Computed values

[HSE] B2 RhAl (space group Pm-3m), -1% biaxial strain in the (110) plane: calculated bandgap = 0.0 eV